Within DFT-HSE06, orthorhombic La-Ni-Pd compound La2Ni3Pd4 (space group Fmmm, orthorhombic) is found to have a N(E) within ~0.4 eV of EF of 0.449 states/eV per atom.